DFT results

- TiMoSSe3 (P3m1), -0.8% biaxial strain in the (0001) plane: LDA volume 19.1 Å³/atom
- Ca4GeSe5 (I4): v2-sregTM (remark: doubtful) electron effective mass 0.42 m_e
- La2SeF2Cl2 (R-3m), +1.2% uniaxial strain along [1-100]: PET-MAD-S 1.6+D3(BJ) (machine-learned potential) energy relative to the unstrained cell 0.983 meV/atom, uniaxial stress, positive in tension 1.129 GPa
- wurtzite-stannite Cu2CdSiSe4, -1% uniaxial strain along [100]: HSE06 (remark: without LO-TO splitting) highest zone-center phonon 430 cm-1
- Sr2IrCuC (P4/mmm): MACE-MPA-0 (machine-learned potential) bulk modulus 58 GPa
- ZrTiCo2Cu2In2 (P-4m2): MACE-MPA-0 (machine-learned potential) elastic constant C44 58.42 GPa, Poisson's ratio (Hill average) 0.366, longitudinal speed of sound in a polycrystal 4.821 km/s, transverse speed of sound in a polycrystal 2.215 km/s, elastic Debye temperature 299.0 K
- V5RuGa2 (P-4m2): optB86b-vdW formation energy -0.32 eV/atom
- Ge8SiC (Imm2), -1.2% biaxial strain in the (001) plane: HSE06 volume 19.8 Å³/atom
- TaNbC (Cm): r2SCAN density of states within about 0.4 eV of the Fermi level 0.396 states/eV per atom, highest zone-centre vibration of the computed cell 665.7 cm⁻¹, energy of mixing from Nb2C and Ta2C in the P-31m structure -2.086 meV/atom
- NaBi2 (Fd-3m): r2SCAN (remark: doubtful) density of states within about 0.2 eV of the Fermi level 0.580 states/eV per atom
- K2MgSnSe4 (I-4): LDA formation energy -0.96 eV/atom
- Cd2Hg3S3Se2 (Imm2), +2.4% biaxial strain in the (001) plane: Stillinger-Weber (force field) (remark: without LO-TO splitting) highest zone-center phonon 351 cm-1
- YPb2NbO6 (C2/m): PBEsol volume 14.2 Å³/atom
- MgCdHgSe3 (Cm): LDA theoretical band gap 0.49 eV
- Mo2W3C5 (Amm2), on the lattice of Ta2W3C5: r2SCAN density of states within about 0.2 eV of the Fermi level 0.172 states/eV per atom
- CaTiIr (P4/nmm): HSE06 (remark: doubtful: it includes the strain energy of another functional's geometry) formation energy -0.62 eV/atom